DFT results

formula & space group & functional & modulus of rigidity [GPa] & E [GPa] \\
\hline
orthorhombic I$_{6}$TaV & Fdd2, #43 & r²SCAN & 5 & 13 \\